Computed values

crystal  symmetry  theory  result
CeAgCd₂  Fm3̄m  DFT (r2SCAN)  largest spin moment within a sphere 1.02 μB
Mn₂FeCoP₂  Pmc2₁  DFT (r2SCAN)  largest spin moment within a sphere 3.46 μB; best other order less best altermagnet -44 meV per magnetic atom
LiCo(PO4)F  P-1  r2SCAN+U  largest spin moment within a sphere 3.07 μB
Ba₂AgPuO₆  I4/m  r2SCAN+U  largest spin moment within a sphere 1.37 μB